DFT results

Task: estimate the MACE-MPA-0 (machine-learned potential) result for BaO9Sr2Zr3 in #164.
Answer: highest Γ-point phonon frequency of the simulation cell 780.2 1/cm